First-principles data

PET-OMat-S (machine-learned potential) predicts that SnGeSb2Te5 in #8 (-1% biaxial strain parallel to (010)) has a strain energy of 1.380 meV per atom and a direction-averaged in-plane stress σip (positive for tension) of -0.636 GPa.
rigid-ion Morse (force field) gives Ba2ZrTiO6 in #38 (-1% [100] uniaxial strain) (remark: doubtful) a strain energy of 1.116 meV per atom and an axial stress under uniaxial loading (tensile positive) of -2.630 GPa.
GGA-PBE gives hexagonal LaCl3 in P63/m (-2.4% biaxial strain in the (0001) plane) a strain energy of 4.095 meV per atom and a direction-averaged in-plane stress σip (positive for tension) of -1.034 GPa.
r²SCAN predicts that Cd4Se2STe in Pmm2 (+3% uniaxial strain along [100], other dimensions held) has a strain energy of 5.485 meV per atom and an axial stress under uniaxial loading (tensile positive) of 2.192 GPa.
PET-OMat-S+D3(BJ) (machine-learned potential) predicts that tantalum pentoxide in #25 (+1.6% [010] uniaxial strain) has a strain energy of 1.972 meV per atom and an axial stress under uniaxial loading (tensile positive) of 3.035 GPa.
MACE-MPA-0 (machine-learned potential) gives HfSnS4 in Imma (-2.25% biaxial strain in the (010) plane) a strain energy of 7.101 meV per atom and a direction-averaged in-plane stress σip (positive for tension) of -2.162 GPa.
GGA-PBE gives HfSnTe4 in #82 (-2.4% biaxial strain parallel to (001)) a strain energy of 1.326 meV per atom and a direction-averaged in-plane stress σip (positive for tension) of -0.196 GPa.
PET-OMat-S (machine-learned potential) predicts that MgCdSnGeO6 in #146 (-3% biaxial strain parallel to (0001)) has a strain energy of 22.80 meV per atom and a direction-averaged in-plane stress σip (positive for tension) of -10.92 GPa.